Zn4SeS3 (space group P-43m), Re on Zn's site, an ordered alloy / HSE06 / distance from the Re atom to its nearest neighbour, S (charge 0) 2.41 Å / displacement of the Re atom from the lattice site (charge 0) 0.23 Å / distance from the Re atom to its nearest neighbour, S (charge -1) 2.37 Å / displacement of the Re atom from the lattice site (charge -1) 0.54 Å